DFT results

clean TiN(100) surface, surface Ti atom (bonded to 5 N, and to O of the adsorbate; 0.1 Å below the adsorbate-free surface's top heavy atom; one of 3 alike) beside intact adsorbed Si(nPr)(OMe)3, coverage 0.56 per nm² / r2SCAN+rVV10 / shortest Ti–N bond 2.04 Å / length of the longest titanium–nitrogen bond 2.23 Å / r(Ti_surf–O_ads) 2.08 Å